According to transition-state theory on HSE06-D3(BJ)//r2SCAN+rVV10, the reaction O-H* + Hf(NMe2)4 → O-Hf(NMe2)3* + HNMe2 (Hf(NMe2)4 = tetrakis(dimethylamido)hafnium) at a full inhibitor layer of bis(dimethylamino)dimethylsilane (bound by SiMe2(NMe2)2 + H* → SiC4H12N* + C2H7N; 2.3 per nm²), less one molecule per cell, on hydroxylated monoclinic ZrO2 (-111) surface with a bridging OH density of 4.5 nm⁻² (surface cell area 1.33 nm², p = 10 Pa) (remark: not checked against measurements; with estimated vibrations) has a log10(r_net / s⁻¹) per site at 150 °C, competing reactions neglected of 4.1, a log10(r_net / s⁻¹) per site at 250 °C, competing reactions neglected of 4.1 and a log10(r_net / s⁻¹) per site at 350 °C, competing reactions neglected of 3.9.
At the r2SCAN level, substitutional W on the Si site at the Si-terminated CoSi2(111)/β-Si3N4(0001) coincidence interface (1 solute per 0.49 nm², 4:1 surface unit cell match, twist angle 0°, Si3N4 strain -1.2% and -1.2%) (remark: not checked against measurements; an idealized interface, with no sites tried inside the Si3N4; the fracture surfaces are metastable) shows a ΔE_FS of a substitutional solute, bulk CoSi2 site to CoSi2 fracture surface (negative if bound) of -0.41 eV.
At the rev-vdW-DF2 level, the reaction Ir(Cp)* + O* → Ir* + cyclo[CH(O)CHCHCHCH]* on Ir(211) (remark: the saddle is only one stage's, and another may be higher; a much lower path may exist; DFT didn't follow the whole path) shows a r(Ir···C) of the scissile bond in the transition structure of 2.15 Å, a d_TS(C-O), forming bond of 2.11 Å, an abs(ν_imag) at the TS, rigid slab of 289 cm-1, a Bader charge on the adsorbate in the transition state (net) of -0.44 e and a zero-point vibrational energy correction to the forward reaction barrier of -0.04 eV.
According to optB88-vdW//rev-vdW-DF2, Ru/Si-terminated CsCl-structured RuSi(110) with adsorbed cyclo[CH2CH2CH2CH2CH2] (remark: the same calculation in rev-vdW-DF2 missed its lab check) has a ΔE_ads (negative for stable adsorption) of -0.62 eV and a formation energy referenced to gas-phase CH4 and H2 of 2.86 eV.
At the harmonic transition-state theory on rev-vdW-DF2 level, *CH3OH → *CH3O + *H on CO*-precovered Rh(111), 6.0 CO* nm⁻² (slab area 1.01 × 10⁻¹⁴ cm² per cell) (remark: this method missed its lab check on clean surfaces' barriers) shows a log10 of the rate constant of the forward reaction in s⁻¹ at 200 °C of 2.9, a log10 of the rate constant of the forward reaction in s⁻¹ at 300 °C of 4.8, a log10 of the rate constant of the forward reaction in s⁻¹ at 400 °C of 6.1 and a log10 k_b (s⁻¹ per site, unit coverages) at 300 °C of 4.0.
According to RPBE-D3//r2SCAN+rVV10, Hf(MeCp)2Me(OMe) adsorbed on amorphous SiO2 with 2.1 OSiMe3 and 2.1 OH per nm² (molecularly adsorbed at 0.69 per nm²) (remark: not checked against measurements; one small patch, and a learned potential made the glass; the surface is metastable, as it has a lower form) has a binding energy to the surface (negative if bound) of -0.93 eV.
At the transition-state theory on optB88-vdW//r2SCAN+rVV10 level, the reaction O-H* + SiMe3(NMe2) → O-SiMe3* + HNMe2 (SiMe3(NMe2) = (dimethylamino)trimethylsilane) on hydroxylated w-ZnO(0001) with 5.6 bridging OH nm⁻² (surface cell area 1.08 nm², p = 10 Pa) (remark: r2SCAN+rVV10 missed its lab check on sticking probabilities; a lower path may exist; includes a rearrangement of the surface; the polar slab has an unscreened field; with estimated vibrations) shows a log10(r_net / s⁻¹) per site at 150 °C, competing reactions neglected of -3.5, a log10(r_net / s⁻¹) per site at 250 °C, competing reactions neglected of -3.4, a log10(r_net / s⁻¹) per site at 350 °C, competing reactions neglected of -3.4 and a log10(r_net / s⁻¹) per site at 450 °C, competing reactions neglected of -3.4.
At the PBEsol level, the C-decorated interface (3.3 C/nm²) between two Si-terminated fluorite CoSi2(111) crystals (from bottom to top, no twist between close-packed directions, aligned leads) (remark: the same calculation in r2SCAN missed its lab check; an idealized interface; a lower structure may exist) shows a work of separation at the weakest cut of 3.35 J m-2.